DFT results

Q: What does DFT (r2SCAN) give for a neutral Cr vacancy in Cr5B3 (space group I4/mcm) (site 4c at 0 0 0, Cr-rich)?
A: The unrelaxed E_form is 1.94 eV.